Simulation summary

Formula & Symmetry & Method & Transverse wave speed c$_{T}$ in a polycrystalline solid [km s⁻¹] & Elastic Debye temperature θ$_{D}$ [K] \\
\hline
Cs3KH4 & Pm-3m & LDA & 1.578 & 174.0 \\